Computed values

Task: estimate the r2SCAN result for an O atom (of a hydroxyl; neighbours Zn at 2.11 Å (which has 4 O), In at 2.28 Å (6 O), In at 2.37 Å (6 O); H at 0.975 Å; 0.97 Å from the defect) at interstitial H (charge +1; as a hydroxyl; nearest metals Zn at 2.5 Å, Zn at 2.5 Å, In at 2.8 Å, In at 2.8 Å and Ga at 2.9 Å) in a-InGaZnO4 (low density, 5.24 g/cc) (remark: not checked against measurements; a learned potential made the glass; includes a lasting rearrangement of the glass; without the cell's charged background, about 0.2 eV higher per unit of positive charge; with the core hole its sign may differ).
Answer: initial-state O 1s core-level shift (CLS) from the mean O binding energy in the defect-free film 0.86 eV and initial-state ΔBE(O 1s) vs. the same atom without the defect 0.85 eV